Simulation summary

Crystal; Space group; System; Theory; Remark; Migration energy Em [eV]
WSi2; I4/mmm; jump of one host W atom into a neighboring W vacancy, 3.21 Å jump with fractional vector 0, -1, 0; GGA-PBEsol; not checked against measurements; 6.93
Al; Fm-3m; jump of one solute Ga atom into a neighboring Al vacancy, 2.83 Å jump with fractional vector 0, 0.5, 0.5; RPBE; not checked against measurements; 0.33